Computed values

crystal, space group, case, functional, volume [A^3/atom]
ordered Sb2P1.5As1.5Al, "P3m1, No. 156", at 1 GPa, PBE+D3(BJ), 26.3